Formula & Symmetry & Case & Method & Lowest optical phonon at the zone centre (negative if imaginary) [cm⁻¹] \\
\hline
BiIn3O6 & R3 & - & SevenNet-0+D3(BJ) (machine-learned potential) & 103.6 \\
tetradymite-type Sb2SeTe2 & R-3m & (0001) in-plane biaxial strain of +2% & SevenNet-l3i5+D3(BJ) (machine-learned potential) & 42.74 \\